First-principles data

* low-density a-InGaZnO4 (ρ = 5.53 g/cm³), Zn atom (neighbours O at 1.87, 2.02, 2.08 and 2.20 Å; H at 1.69 Å; nearest metal In at 2.90 Å; 1.69 Å from the defect) at interstitial H (charge 0; as H on metal; nearest metals Zn at 1.7 Å, In at 2.4 Å, Zn at 2.7 Å, Zn at 3.0 Å and Zn at 3.8 Å): r2SCAN meta-GGA (remark: a learned potential made the glass; the structure isn't a minimum in HSE06; the isotropic part lacks core polarization; this form is never the stable one in HSE06) isotropic ⁶⁷Zn hyperfine coupling -63.9 MHz, principal ⁶⁷Zn hyperfine value (smallest in size) -39.4 MHz, principal ⁶⁷Zn hyperfine value (middle in size) -66.8 MHz, principal ⁶⁷Zn hyperfine value (largest in size) -85.6 MHz